DFT results

| compound | system | functional | remark | result |
|---|---|---|---|---|
| Ge(111) surface with each topmost Ge atom bonded to one H atom | etch step (*Ge)GeH2(OH) + HF(g) → *GeH + GeH2F(OH)(g) (HF breaking the last Ge-Ge back bond), 1.25 nm² cell | transition-state theory on rev-vdW-DF2//r2SCAN+rVV10 | r2SCAN+rVV10 missed its lab check on barriers | log10 of the rate of crossing the barrier in s⁻¹ (from the gas at 1 Torr, per free site, 25 °C) -18.5; log10 of the rate of crossing the barrier in s⁻¹ (from the gas at 1 Torr, per free site, 250 °C) -9.3; log10 of the rate of crossing the barrier in s⁻¹ (from the gas at 1 Torr, per free site, 600 °C) -4.3; log10 of the rate constant of crossing the barrier in s⁻¹ (from the adsorbed state, 25 °C) -16.9; log10 of the rate constant of crossing the barrier in s⁻¹ (from the adsorbed state, 250 °C) -4.4; log10 of the rate constant of crossing the barrier in s⁻¹ (from the adsorbed state, 600 °C) 2.3 |
| hydrogen-terminated diamond(100) (2×1), a single H on every dimer atom | etch step (*C)CH3 + H(g) → *C• + CH4(g) (H• breaking the last C-C back bond; once the site has reacted with 2 H2), 1.01 nm² cell | transition-state theory on r2SCAN+rVV10 | this method missed its lab check on barriers; semilocal DFT tends to lower or remove radicals' barriers | log10 of the rate of crossing the barrier in s⁻¹ (from the gas at 1 Torr, per free site, 25 °C) 0.1; log10 of the rate of crossing the barrier in s⁻¹ (from the gas at 1 Torr, per free site, 250 °C) 2.5; log10 of the rate of crossing the barrier in s⁻¹ (from the gas at 1 Torr, per free site, 600 °C) 3.8 |
| a-SiO2 surface at a coverage of 4.1 F nm⁻² | etch step (*O)SiF3 + ClF3(g) → *OClF2 + SiF4(g) (ClF3 breaking the last Si-O back bond; once the site has reacted with 2 HF), at the Si that starts bonded to F at 1.56, F at 1.57, F at 1.57 and O at 1.60 Å, whose 1.60 Å bond breaks, 1.45 nm² cell | transition-state theory on rev-vdW-DF2//r2SCAN+rVV10 | r2SCAN+rVV10 missed its lab check on barriers; a lower path may exist; one patch of a glass that a learned potential made; one site of one small amorphous model; the surface is metastable, as it has a lower form | log10 of the rate of crossing the barrier in s⁻¹ (from the gas at 1 Torr, per free site, 25 °C) -14.8; log10 of the rate of crossing the barrier in s⁻¹ (from the gas at 1 Torr, per free site, 250 °C) -8.7; log10 of the rate of crossing the barrier in s⁻¹ (from the gas at 1 Torr, per free site, 600 °C) -5.2; log10 of the rate constant of crossing the barrier in s⁻¹ (from the adsorbed state, 25 °C) -10.6; log10 of the rate constant of crossing the barrier in s⁻¹ (from the adsorbed state, 250 °C) -1.6; log10 of the rate constant of crossing the barrier in s⁻¹ (from the adsorbed state, 600 °C) 3.2 |
| hydrogen-passivated (2×1) reconstruction of the germanium (001) surface, outside the reaction site | reaction SiH2Cl2(g) → SiHCl2* + H* (dissociative adsorption; SiHCl2 goes to the Sn atom and H to the Ge atom) at the two atoms of one dimer (bare Ge and bare Sn), 2.56 nm² cell | transition-state theory on HSE06-D3(BJ)//r2SCAN+rVV10 with a ωB97M-V cluster correction | r2SCAN+rVV10 missed its lab check on barriers; one fragment hasn't reached its own site; the saddle may be that of another motion | log10 of the rate of crossing the barrier in s⁻¹ (from the gas at 1 Torr, per free site, 300 °C) 0.6; log10 of the rate of crossing the barrier in s⁻¹ (from the gas at 1 Torr, per free site, 400 °C) 0.8; log10 of the rate of crossing the barrier in s⁻¹ (from the gas at 1 Torr, per free site, 500 °C) 0.9; log10 of the rate constant of crossing the barrier in s⁻¹ (from an intermediate, 300 °C) 6.3; log10 of the rate constant of crossing the barrier in s⁻¹ (from an intermediate, 400 °C) 7.3; log10 of the rate constant of crossing the barrier in s⁻¹ (from an intermediate, 500 °C) 8.0 |